r2SCAN on r2SCAN+rVV10 geometries run on fluorinated monoclinic HfO2(001), with 7.6 bridging F per nm², O atom (bonded to Ru; one of 3 alike) of intact adsorbed RuO4, coverage 0.95 per nm² (remark: one of several forms of this termination; the surface is metastable, as it has a lower form; less sure, as electrons probably drifted into a level that the hole pulls down) finished: Bader charge of O (with the core hole, counting its charge) = -0.35 e, adsorbate's gain of Bader electrons with the core hole (which overstates the charge transfer) = 0.49